Computed values

tetragonal ScSbO4 (I4_1md, #109), tin on the antimony site (Sn_Sb), 1 out of 4 / r²SCAN / substitution energy E_sub 1.35 eV
monoclinic Sr2PbSnO6 (P2_1/c, #14), bismuth on the lead site (Bi_Pb), 1 out of 4 / r²SCAN / substitution energy E_sub 0.12 eV
rhombohedral Sc6AlN7 (R-3, #148), carbon on the nitrogen site (C_N) (next to 6 Sc), 1 out of 14 / HSE (remark: doubtful: it includes the strain energy of another functional's geometry) / substitution energy E_sub 4.64 eV
C15 TaCo2, platinum on the tantalum site (Pt_Ta), 1 out of 8 / mBEEF (remark: doubtful: it includes the strain energy of another functional's geometry) / substitution energy E_sub -1.23 eV